{"compound": "Mg4B2O3", "space_group": "P-3m1", "method": "DFT (r2SCAN)", "least plasma energy over polarisations [eV]": 0.08, "ratio of the second-greatest to the greatest of the three principal plasma energies": 1, "share of sunlight that a flat surface absorbs [%]": 74, "transmittance of daylight through a film 10 nm thick [%]": 62, "plasmonic quality −ε1/ε2 at 633 nm": 0.00, "reflectance at 633 nm [%]": 21}